Computed values

When S1 Sb1 (P-3m1, #164) is calculated with r2SCAN+rVV10, the average QTAIM charge of Sb is 0.84 e and the average QTAIM charge of S is -0.84 e. When B1 Be2 Cl1 O3 (R-3c, #167) is calculated with r2SCAN, the average QTAIM charge of Be is 1.76 e, the average QTAIM charge of B is 2.44 e, the average QTAIM charge of O is -1.70 e and the average QTAIM charge of Cl is -0.86 e. We ran r2SCAN on Na2ScCrS4 (P2/m) and found that its average QTAIM charge of Na is 0.86 e, its average QTAIM charge of Sc is 1.88 e, its average QTAIM charge of Cr is 1.44 e and its average QTAIM charge of S is -1.26 e. When LaMgFe2O6 (P1) is calculated with r2SCAN+U, the average QTAIM charge of La is 2.15 e, the average QTAIM charge of Mg is 1.77 e, the average QTAIM charge of Fe is 1.92 e and the average QTAIM charge of O is -1.29 e. When Br4 Mg1 Na1 Tl1 (P21/m, #11) is calculated with r2SCAN+rVV10, the average QTAIM charge of Na is 0.89 e, the average QTAIM charge of Tl is 0.73 e, the average QTAIM charge of Mg is 1.68 e and the average QTAIM charge of Br is -0.82 e. We ran r2SCAN+rVV10 on Na3 Pu1 Te6 Ti2 (C2/m, #12) and found that its average QTAIM charge of Na is 0.85 e, its average QTAIM charge of Pu is 1.54 e, its average QTAIM charge of Ti is 1.48 e and its average QTAIM charge of Te is -1.17 e. We ran r2SCAN on Au2 Eu2 Sn5 (P21/m, #11) and found that its average QTAIM charge of Eu is 1.33 e, its average QTAIM charge of Au is -1.14 e and its average QTAIM charge of Sn is -0.07 e. We ran r2SCAN on Cu2 Pt3 Rh1 (P4/mmm, #123) and found that its average QTAIM charge of Rh is 0.24 e, its average QTAIM charge of Pt is -0.34 e and its average QTAIM charge of Cu is 0.40 e. We ran r2SCAN on In1 O4 Rb2 Sc1 (P-3m1, #164) and found that its average QTAIM charge of Rb is 0.81 e, its average QTAIM charge of Sc is 2.08 e, its average QTAIM charge of In is 1.88 e and its average QTAIM charge of O is -1.39 e. We ran r2SCAN on Ca3ScZr2As6 (C2/m) and found that its average QTAIM charge of Ca is 1.42 e, its average QTAIM charge of Sc is 1.68 e, its average QTAIM charge of Zr is 1.84 e and its average QTAIM charge of As is -1.60 e. We ran r2SCAN+rVV10 on Ba3 Bi4 Li4 (Immm, #71) and found that its average QTAIM charge of Li is 0.86 e, its average QTAIM charge of Ba is 1.22 e and its average QTAIM charge of Bi is -1.78 e. We ran r2SCAN+rVV10 on Rb2Y2TeSe3 (P3m1) and found that its average QTAIM charge of Rb is 0.78 e, its average QTAIM charge of Y is 1.95 e, its average QTAIM charge of Te is -1.30 e and its average QTAIM charge of Se is -1.39 e. We ran r2SCAN+rVV10 on Au1 Fr2 I7 (I4/mmm, #139) and found that its average QTAIM charge of Fr is 0.87 e, its average QTAIM charge of Au is 0.09 e and its average QTAIM charge of I is -0.26 e. When Li3Sc3HfS8 (R-3m) is calculated with r2SCAN, the average QTAIM charge of Li is 0.91 e, the average QTAIM charge of Sc is 1.88 e, the average QTAIM charge of Hf is 2.26 e and the average QTAIM charge of S is -1.33 e. We ran r2SCAN on Fe1 Pt2 Rh5 (I4/mmm, #139) and found that its average QTAIM charge of Fe is 0.80 e, its average QTAIM charge of Rh is -0.07 e and its average QTAIM charge of Pt is -0.22 e. We ran r2SCAN+rVV10 on As2 Se6 Sn1 Tl2 (P-3, #147) and found that its average QTAIM charge of Tl is 0.59 e, its average QTAIM charge of Sn is 1.35 e, its average QTAIM charge of As is 0.50 e and its average QTAIM charge of Se is -0.59 e. When Cs1 F1 Se2 U1 (P21/m, #11) is calculated with r2SCAN+rVV10, the average QTAIM charge of Cs is 0.85 e, the average QTAIM charge of U is 2.16 e, the average QTAIM charge of Se is -1.13 e and the average QTAIM charge of F is -0.75 e. When CaAu4Ge (Pmma) is calculated with r2SCAN, the average QTAIM charge of Ca is 1.46 e, the average QTAIM charge of Au is -0.46 e and the average QTAIM charge of Ge is 0.38 e. We ran r2SCAN on Mg2Ti4CN (P-3m1) and found that its average QTAIM charge of Mg is 1.14 e, its average QTAIM charge of Ti is 0.57 e, its average QTAIM charge of C is -2.59 e and its average QTAIM charge of N is -2.00 e. When Ba3 N6 Th2 U1 (C2/m, #12) is calculated with r2SCAN, the average QTAIM charge of Ba is 1.20 e, the average QTAIM charge of Th is 2.31 e, the average QTAIM charge of U is 2.33 e and the average QTAIM charge of N is -1.76 e. When Ca4 Co1 Sn8 (Pmm2, #25) is calculated with r2SCAN, the average QTAIM charge of Ca is 1.34 e, the average QTAIM charge of Co is -0.64 e and the average QTAIM charge of Sn is -0.59 e. We ran r2SCAN on ThPuS4 (P4/mmm) and found that its average QTAIM charge of Th is 2.40 e, its average QTAIM charge of Pu is 2.01 e and its average QTAIM charge of S is -1.10 e. When Mg1 Zn2 Zr2 (P4/mbm, #127) is calculated with r2SCAN, the average QTAIM charge of Mg is 1.35 e, the average QTAIM charge of Zr is 1.03 e and the average QTAIM charge of Zn is -1.71 e. We ran r2SCAN+rVV10 on C12H10N2O7S2Zn2 (P-1, #2) and found that its average QTAIM charge of N is -1.35 e, its average QTAIM charge of H is 0.22 e, its average QTAIM charge of Zn is 1.38 e, its average QTAIM charge of C is 0.17 e, its average QTAIM charge of O is -1.35 e and its average QTAIM charge of S is 2.60 e.